Calculated properties

Within hybrid DFT (HSE06), a substitutional In impurity at the Nb site in zeta-Nb2O5 (remark: further charges may be stable) is found to have an E(0/−) - E_VBM of 0.92 eV, an E_CBM - E(0/−) of 3.18 eV, an E(−/2−) - E_VBM of 1.32 eV and an E_CBM - E(−/2−) of 2.77 eV.

a (001)-oriented PbYb surface (space group P4/mmm) (top layer Pb, then Yb) was studied in DFT (r2SCAN), where its WF equals 4.60 eV.

Within DFT (r2SCAN), a random solid solution of Nb3Se2S2 (space group P6_3/m) is found to have a formation enthalpy of -1.16 eV/atom.

Interstitial In in MgIn2S4 (space group Fd-3m) was studied in hybrid DFT (HSE06) (remark: further charges may be stable), where its E(3+/2+) - E_VBM equals 1.44 eV, its E_CBM - E(3+/2+) equals 1.31 eV, its E(2+/+) - E_VBM equals 1.55 eV, its E_CBM - E(2+/+) equals 1.20 eV, its E(+/0) - E_VBM equals 2.70 eV and its E_CBM - E(+/0) equals 0.05 eV.

H in an interstitial position in B3HoLi6O9 (space group P2_1/c) (in the growth that favours it most) was studied in r2SCAN with HSE06 band edges, where its defect formation enthalpy with the Fermi energy at midgap equals 1.54 eV.

Within r2SCAN with HSE06 band edges, a vacant O site in orthorhombic Bi2O5Si (space group Cmc2_1) (site 8b at 0.25 0.49 0.22) (remark: further charges may be stable) is found to have a zero-phonon line energy E_ZPL for capture of a hole by the defect with charge 0 of 2.40 eV, a Franck-Condon shift d_FC for capture of a hole by a center of charge 0 of 1.01 eV, an average vibrational quantum for hole capture by a center of charge 0 of 37 meV, a lower limit on the Huang–Rhys factor for hole capture by a center of charge 0 of 27.7, a classical hole capture barrier from the configuration coordinate diagram (initial charge 0) of 0.48 eV and an emission peak energy for radiative hole capture in charge state 0 of 1.39 eV.

A substitutional N impurity at the S site in Er2HfS5 (space group Pnma) (site 8d at 0.1 0.04 0.66) was studied in r2SCAN with HSE06 band edges (remark: 4f levels left out), where its E(0/−) - E_VBM equals 0.68 eV and its E_CBM - E(0/−) equals 1.40 eV.

Within hybrid DFT (HSE06), a vacant Se site in Ag2GaInSe4 (space group I-4) is found to have an E(2+/0) - E_VBM of 0.53 eV and an E_CBM - E(2+/0) of 0.65 eV.

Within DD-RSH-CAM, a vacant F site in rhombohedral DyFO (remark: further charges may be stable; 4f levels left out) is found to have an E(+/0) - E_VBM of 6.45 eV, an E_CBM - E(+/0) of 2.04 eV, an E(0/−) - E_VBM of 6.93 eV and an E_CBM - E(0/−) of 1.56 eV.

Within DFT (r2SCAN), dilute-limit Al incorporation in Mg2Pt (space group I4/mcm) (remark: it replaces Mg) is found to have an enthalpy of solution at saturation of 0.56 eV and a volume change of -4.5 Å³ per solute atom.

a (010)-oriented Br3H3NSc surface (space group P-1) (top layer Br, then Br, from the bulk band edges) was studied in r2SCAN+rVV10, where its electron affinity equals 4.07 eV.

Within DFT (r2SCAN), a (100)-oriented CoNi8 surface (space group I4/mmm) (top layer 3 Ni, then CoNi2) is found to have an isotropic surface stress f (tensile positive) of 2.1 N/m.

H in an interstitial position in Be4SeTe3 (space group P-4m2) was studied in r2SCAN with HSE06 band edges, where its zero-phonon line for electron capture in charge state +1 equals 1.34 eV, its relaxation energy E_rel (electron capture, initial charge +1) equals 0.86 eV, its average phonon energy for electron capture in charge state +1 equals 85 meV, its lower-bound estimate of the Huang–Rhys parameter S for electron trapping in charge state +1 equals 10.1 and its classical electron capture barrier for charge state +1 equals 0.07 eV.

Te on Zn's site in Zn2TeSe (space group I-42d) was studied in DD-RSH-CAM, where its E(−/2−) - E_VBM equals 2.12 eV and its E_CBM - E(−/2−) equals 0.68 eV.

Within DFT (r2SCAN), the (211) surface of Na (space group Im-3m) (ending in Na over Na) is found to have a surface formation energy of 0.26 J m-2. As measured, Na (Im-3m) has a mean surface energy of 0.28 J/m².

a (001)-oriented Nd3Pt7Sb4 surface (space group C2/m) (top layer Pt, then NdPt and, on the other side, top layer Pt, then Sb) was studied in DFT (r2SCAN), where its average surface energy equals 1.08 J m-2 and its average of the principal surface stresses (mean of both faces, tension positive) equals 0.7 N/m.

Within r2SCAN with HSE06 band edges, a substitutional Sb impurity at the As site in orthorhombic As2O5 (site 4a at 0.12 0.65 0.9, in equilibrium with the phases into which the crystal would decompose) is found to have a defect formation energy of the 0 charge state for E_F at the valence band edge of 0.24 eV.

A vacant Si site in beta-B3Si (site 8h at 0 0.15 0.0) was studied in r2SCAN with HSE06 band edges (remark: further charges may be stable), where its E(0/−) - E_VBM equals 1.51 eV and its E_CBM - E(0/−) equals 0.66 eV.

Within DFT (r2SCAN), a neutral vacant O site in perovskite NaO3Os (site 4c at 0.49 0.25 0.58, O-rich) is found to have a ΔE_f of 3.88 eV.

Within DFT (r2SCAN), a (101)-oriented Ag2Ca3Pd surface (space group P4/mmm) (top layer CaAg, then CaPd) is found to have an isotropic surface stress f (tensile positive) of -0.1 N/m.

a (110)-oriented Cu4ScTi2 surface (space group I4/mmm) (top layer Cu4ScTi2, then Cu4ScTi2) was studied in DFT (r2SCAN), where its isotropic surface stress f (tensile positive) equals 1.7 N/m.

O12W4Zr (space group I4/mmm) was studied in DFT (r2SCAN), where its volume per atom equals 12.4 A^3/atom.

Within hybrid DFT (HSE06), a (011)-oriented MgS4Zn3 surface (space group Pm) (top layer MgZnS2, then Zn2S2, from the bulk band edges) is found to have a VBM depth below vacuum of 6.57 eV.

Within DFT (r2SCAN), the interchange of one La atom and one S atom in β-LaS2 (charge: 0) (remark: ends as another defect, in which an exchanged atom lies far from the site that it was given) is found to have a defect formation energy E_form of a closely spaced antisite pair of 6.12 eV.

Within hybrid DFT (HSE06), O vacancy in Sr4Ta2O9 (space group P63/m) (site 12i at 0.08 0.35 0.6) is found to have an E(2+/+) - E_VBM of 3.34 eV, an E_CBM - E(2+/+) of 2.55 eV, an E(+/0) - E_VBM of 4.00 eV, an E_CBM - E(+/0) of 1.90 eV, an E(0/−) - E_VBM of 5.43 eV and an E_CBM - E(0/−) of 0.46 eV.

Within DFT (r2SCAN), a (0001)-oriented AgSn3Zr5 surface (space group P6_3/mcm) (top layer half a plane of Zr2Ag, then Zr3Sn3) is found to have a displacement of surface zirconium atoms away from the middle of the slab of -0.26 Å and a displacement of surface silver atoms away from the middle of the slab of -0.12 Å.

Within DFT (r2SCAN), a (11-3)-oriented Hf7O16Zr surface (space group P-1) (top layer 4 O, then 4 O and 4 O) is found to have a displacement of surface oxygen atoms away from the middle of the slab of 0.00 Å.

Within r2SCAN+rVV10 with HSE06 band edges, a substitutional N impurity at the Te site in HgMg3Te4 (space group P-43m) is found to have a N_unpaired (q = +3) of 0.00, a N_unpaired (q = +1) of 0.00, a N_unpaired (q = 0) of 1 and a N_unpaired (q = -1) of 0.00.

a (10-11)-oriented AlGeTe3 surface (space group P-31m) (top layer Te, then Ge) was studied in r2SCAN+rVV10, where its WF equals 4.86 eV.

Within r2SCAN with HSE06 band edges, Si on As's site in ZnAs2 (space group P21/c) (site 4e at 0.39 0.58 0.72) is found to have an E(0/−) - E_VBM of 0.03 eV and an E_CBM - E(0/−) of 0.88 eV.

Within r2SCAN with HSE06 band edges, a substitutional Sn impurity at the In site in AgInS5Zn3 (space group P1) (site 1a at 1.0 0.6 0.8, in the growth that favours it most) is found to have a defect formation energy of the +1 charge state for E_F at the valence band edge of -0.79 eV and a defect formation energy of the -1 charge state for E_F at the valence band edge of 2.81 eV.

Within DFT (r2SCAN), a (100)-oriented B4Ir4Sr surface (space group P4_2/n) (top layer Ir, then IrB) is found to have a WF of 5.59 eV.